DFT results

Calculations on Er on Ga's site in ZnInGaO4 [R3m] (ordered model, neutral, 1e20 defects/cm³) with r2SCAN + T-matrix and Boltzmann transport (remark: this method missed its lab check; the real, disordered material conducts heat much less well) yield a mean phonon-defect scattering rate (1 THz) of 0.36 ns⁻¹ and a mean phonon-defect scattering rate (1.5 THz) of 3.2 ns⁻¹. With r2SCAN + T-matrix and Boltzmann transport, we obtain for hydrogen at an interstitial site in zinc-blende ZnSe [No. 216] (+1 charge state, 1 × 10²⁰ defects per cm³, excluding phonon scattering by free carriers) (remark: this method missed its lab check on dopants that give free carriers; the defect's scattering is probably a little low; rough, as an atom is too loosely held to be harmonic) a mean phonon-defect scattering rate (0.5 THz) of 0.33 ns⁻¹, a mean phonon-defect scattering rate (1 THz) of 16 ns⁻¹, a mean phonon-defect scattering rate (1.5 THz) of 78 ns⁻¹, a mean phonon-defect scattering rate (2 THz) of 49 ns⁻¹ and a mean phonon-defect scattering rate (3 THz) of 40 ns⁻¹. Calculations on interstitial Fe in wurtzite ZnO [P63mc] (charge +2, 4 unpaired electrons, no free-carrier scattering, 1e20 defects/cm³) with PBEsol (partly with r2SCAN force constants) + T-matrix and Boltzmann transport (remark: the same calculation in r2SCAN missed its lab check on dopants that give free carriers; the defect's scattering is probably a little low; leaves out scattering by the defect's spin or reorientation; sensitive to a small gap between the defect's levels) yield a mean phonon-defect scattering rate (1.5 THz) of 62 ns⁻¹, a mean phonon-defect scattering rate (2 THz) of 24 ns⁻¹, a mean phonon-defect scattering rate (3 THz) of 93 ns⁻¹ and a mean phonon-defect scattering rate (4 THz) of 95 ns⁻¹. Calculations on hydrogen at an interstitial site in GaSb-I (-1 charge state, 1 × 10²⁰ defects per cm³, excluding phonon scattering by free carriers) with PBEsol (partly with r2SCAN force constants) + T-matrix and Boltzmann transport (remark: the same calculation in r2SCAN missed its lab check on dopants that give free carriers; the defect's scattering is probably a little low; from a small supercell, whose images affect the defect strongly; the host's gap nearly or wholly closes in this functional) yield a mean phonon-defect scattering rate (0.5 THz) of 0.13 ns⁻¹, a mean phonon-defect scattering rate (1 THz) of 5.5 ns⁻¹, a mean phonon-defect scattering rate (1.5 THz) of 55 ns⁻¹, a mean phonon-defect scattering rate (2 THz) of 46 ns⁻¹ and a mean phonon-defect scattering rate (3 THz) of 25 ns⁻¹.